an O dangling bond (backed by one Si) with added OH near the interface of SiO2 on the polar faces of 4H-SiC, 3.3 Å into the amorphous SiO2 from interface 1, the Si face, (0001), of 4H-SiC against SiO2 | HSE06 hybrid DFT (remark: one site in one model) | spin-only total magnetic moment of the supercell, charge state 0 0.00 μ_B